## AgCd2GaSe2S2 (Cm)
r²SCAN+rVV10 results
r.m.s. amplitude of vibration of sulfur parallel to the a axis at 298 K: 0.128 Å
u_rms(S) along b at 298 K: 0.136 Å
r.m.s. amplitude of thermal vibration of S along the c-axis at T = 298 K: 0.128 Å

## Ga₂GeSe (I4̄2d)
r2SCAN results
r.m.s. amplitude of thermal vibration of Ga along the c-axis at T = 298 K: 0.103 Å
Ga RMS displacement ⊥ c at 298 K: 0.103 Å
r.m.s. amplitude of thermal vibration of Ge along the c-axis at T = 298 K: 0.094 Å
Ge RMS displacement ⊥ c at 298 K: 0.096 Å
r.m.s. amplitude of thermal vibration of Se along the c-axis at T = 298 K: 0.092 Å
Se RMS displacement ⊥ c at 298 K: 0.091 Å

## BaMn2O(PO4)2 (C2)
r²SCAN+U results
r.m.s. amplitude of vibration of phosphorus parallel to the a axis at 298 K: 0.073 Å
u_rms(P) along b at 298 K: 0.078 Å
r.m.s. amplitude of thermal vibration of P along the c-axis at T = 298 K: 0.083 Å
r.m.s. amplitude of vibration of oxygen parallel to the a axis at 298 K: 0.099 Å
u_rms(O) along b at 298 K: 0.104 Å
r.m.s. amplitude of thermal vibration of O along the c-axis at T = 298 K: 0.102 Å

## GaYSr₂S₅ (Cmc2₁)
r2SCAN results
r.m.s. amplitude of vibration of gallium parallel to the a axis at 298 K: 0.088 Å
u_rms(Ga) along b at 298 K: 0.101 Å
r.m.s. amplitude of thermal vibration of Ga along the c-axis at T = 298 K: 0.099 Å
r.m.s. amplitude of vibration of sulfur parallel to the a axis at 298 K: 0.090 Å
u_rms(S) along b at 298 K: 0.102 Å
r.m.s. amplitude of thermal vibration of S along the c-axis at T = 298 K: 0.099 Å

## HgCu₂SiSeS₃ (Cm)
r2SCAN results
r.m.s. amplitude of vibration of sulfur parallel to the a axis at 298 K: 0.097 Å
u_rms(S) along b at 298 K: 0.098 Å
r.m.s. amplitude of thermal vibration of S along the c-axis at T = 298 K: 0.094 Å

## Cu2CdGeTe3Se (Cm)
r²SCAN+rVV10 results
r.m.s. amplitude of vibration of copper parallel to the a axis at 298 K: 0.132 Å
u_rms(Cu) along b at 298 K: 0.134 Å
r.m.s. amplitude of thermal vibration of Cu along the c-axis at T = 298 K: 0.138 Å
r.m.s. amplitude of vibration of cadmium parallel to the a axis at 298 K: 0.134 Å
u_rms(Cd) along b at 298 K: 0.132 Å
r.m.s. amplitude of thermal vibration of Cd along the c-axis at T = 298 K: 0.138 Å

## MgFeTeO6 (P312)
r²SCAN+U results
r.m.s. amplitude of thermal vibration of O along the c-axis at T = 298 K: 0.079 Å
O RMS displacement ⊥ c at 298 K: 0.076 Å

## GaInMnO₄ (Imma)
r²SCAN+U results
r.m.s. amplitude of vibration of gallium parallel to the a axis at 298 K: 0.064 Å
u_rms(Ga) along b at 298 K: 0.064 Å
r.m.s. amplitude of thermal vibration of Ga along the c-axis at T = 298 K: 0.064 Å
r.m.s. amplitude of vibration of oxygen parallel to the a axis at 298 K: 0.076 Å
u_rms(O) along b at 298 K: 0.073 Å
r.m.s. amplitude of thermal vibration of O along the c-axis at T = 298 K: 0.075 Å

## ZnCu₂GeTe₂S₂ (Fmm2)
r2SCAN results
r.m.s. amplitude of vibration of germanium parallel to the a axis at 298 K: 0.099 Å
u_rms(Ge) along b at 298 K: 0.091 Å
r.m.s. amplitude of thermal vibration of Ge along the c-axis at T = 298 K: 0.090 Å
r.m.s. amplitude of vibration of tellurium parallel to the a axis at 298 K: 0.105 Å
u_rms(Te) along b at 298 K: 0.095 Å
r.m.s. amplitude of thermal vibration of Te along the c-axis at T = 298 K: 0.095 Å

## CrSrTeO₆ (P312)
r2SCAN results
r.m.s. amplitude of thermal vibration of O along the c-axis at T = 298 K: 0.093 Å
O RMS displacement ⊥ c at 298 K: 0.088 Å

## NH₄VO(PO₄)·H₂O (P2₁)
r²SCAN+U+rVV10 results
r.m.s. amplitude of vibration of nitrogen parallel to the a axis at 298 K: 0.124 Å
u_rms(N) along b at 298 K: 0.135 Å
r.m.s. amplitude of thermal vibration of N along the c-axis at T = 298 K: 0.137 Å
r.m.s. amplitude of vibration of hydrogen parallel to the a axis at 298 K: 0.188 Å
u_rms(H) along b at 298 K: 0.188 Å
r.m.s. amplitude of thermal vibration of H along the c-axis at T = 298 K: 0.206 Å

## Al₅As₂PSe₃ (Pmm2)
r2SCAN results
r.m.s. amplitude of vibration of aluminum parallel to the a axis at 298 K: 0.095 Å
u_rms(Al) along b at 298 K: 0.093 Å
r.m.s. amplitude of thermal vibration of Al along the c-axis at T = 298 K: 0.097 Å
r.m.s. amplitude of vibration of arsenic parallel to the a axis at 298 K: 0.087 Å
u_rms(As) along b at 298 K: 0.087 Å
r.m.s. amplitude of thermal vibration of As along the c-axis at T = 298 K: 0.089 Å

## Cd4ZnSe5 (R3m)
r²SCAN+rVV10 results
r.m.s. amplitude of thermal vibration of Cd along the c-axis at T = 298 K: 0.156 Å
Cd RMS displacement ⊥ c at 298 K: 0.153 Å
r.m.s. amplitude of thermal vibration of Zn along the c-axis at T = 298 K: 0.132 Å
Zn RMS displacement ⊥ c at 298 K: 0.132 Å
r.m.s. amplitude of thermal vibration of Se along the c-axis at T = 298 K: 0.132 Å
Se RMS displacement ⊥ c at 298 K: 0.132 Å

## CrBaAsO₆ (P312)
r²SCAN+U results
r.m.s. amplitude of thermal vibration of Ba along the c-axis at T = 298 K: 0.078 Å
Ba RMS displacement ⊥ c at 298 K: 0.102 Å
r.m.s. amplitude of thermal vibration of Cr along the c-axis at T = 298 K: 0.086 Å
Cr RMS displacement ⊥ c at 298 K: 0.065 Å
r.m.s. amplitude of thermal vibration of As along the c-axis at T = 298 K: 0.085 Å
As RMS displacement ⊥ c at 298 K: 0.065 Å

## TlLuC₂O₆ (C2/c)
r2SCAN results
r.m.s. amplitude of vibration of carbon parallel to the a axis at 298 K: 0.102 Å
u_rms(C) along b at 298 K: 0.093 Å
r.m.s. amplitude of thermal vibration of C along the c-axis at T = 298 K: 0.115 Å
r.m.s. amplitude of vibration of oxygen parallel to the a axis at 298 K: 0.136 Å
u_rms(O) along b at 298 K: 0.125 Å
r.m.s. amplitude of thermal vibration of O along the c-axis at T = 298 K: 0.156 Å

## SrGa2S4 (I422)
r2SCAN results
r.m.s. amplitude of thermal vibration of Sr along the c-axis at T = 298 K: 0.136 Å
Sr RMS displacement ⊥ c at 298 K: 0.107 Å
r.m.s. amplitude of thermal vibration of Ga along the c-axis at T = 298 K: 0.080 Å
Ga RMS displacement ⊥ c at 298 K: 0.108 Å
r.m.s. amplitude of thermal vibration of S along the c-axis at T = 298 K: 0.096 Å
S RMS displacement ⊥ c at 298 K: 0.107 Å